Calculated properties

We ran rev-vdW-DF2//r²SCAN+rVV10 on the reaction Zr* + 4 F* + 3 Hdmae(g) → Zr vacancy + ZrF(dmae)3(g) + 3 HF(g) (dmae = 2-dimethylaminoethoxide) at a top Zr atom (originally bonded to 6 F) on β-ZrF4 (100) surface (periodic surface cell, 1.54 nm² in area) (remark: r2SCAN+rVV10 missed its lab check on which materials etch) and found that its overall reaction energy per removed atom is 2.80 eV. We ran HSE06-D3(BJ)//r²SCAN+rVV10 on the reaction Hf* + 4 F* + 3 iPrOH(g) → Hf vacancy + HfF(OiPr)3(g) + 3 HF(g) at a top Hf atom (originally bonded to 6 F; already out on the surface, 6.3 Å from its lattice site) on fluorinated monoclinic HfO2(-111), with 18.3 F per nm² (in a rebuilt form of the surface, 1.31 nm² cell) (remark: r2SCAN+rVV10 missed its lab check on which materials etch; the surface has many rebuilt forms, and lower ones may exist; the surface is metastable, as it has a lower form) and found that its overall reaction energy per removed atom is 3.50 eV.